With DFT-r2SCAN, we obtain for a random solid solution of (Y₀.₂₅Ca₀.₇₅)₂Ru₂O₇ in Fd-3m a mean absolute spin magnetic moment within Ru atomic spheres of 1.33 μ_B and a mean absolute spin magnetic moment within O atomic spheres of 0.06 μ_B.

Calculations on the (100) surface of trititanium pentaoxide in C2/m (terminated by 2 O over 2 Ti) with DFT-r2SCAN yield an E_vac − EF of 4.16 eV.

With r2SCAN with HSE06 band edges, we obtain for the oxygen self-interstitial in Cu₂MgO₄ in I4₁/a a spectral width of the emission at T = 300 K (e⁻ capture, initial q = +1) of 0.45 eV.

With r2SCAN+rVV10 with HSE06 band edges, we obtain for a vacant selenium site in InSbSe in Pm (1b site (0.08, 0.5, 0.81)) an emission FWHM at 300 K for hole capture in charge state -1 of 0.21 eV.

Calculations on alpha-quartz-type gallium(III) arsenate with DFT-r2SCAN yield a minimum arsenic–oxygen bond distance d_min of 1.68 Å and a minimum gallium–oxygen bond distance d_min of 1.83 Å.

Calculations on Se vacancy in Ge4Se9 in Pca21 (site 4a at 0.15 0.3 0.09) with DFT-HSE06 (remark: further charges may be stable) yield an emission FWHM at 300 K for hole capture in charge state -1 of 0.46 eV.

With DFT-HSE06, we obtain for silicon incorporated on the aluminum sublattice in grossite monocalcium dialuminate (8f lattice site located at 0.16, 0.09, 0.8) (remark: further charges may be stable) a transition level ε(+/−) measured from the VBM of 5.69 eV and a transition level ε(+/−) measured down from the CBM of 0.13 eV.

With DFT-r2SCAN, we obtain for the (011) surface of La2PdPt in Amm2 (ending in Pt over La) an E_vac − EF of 3.58 eV.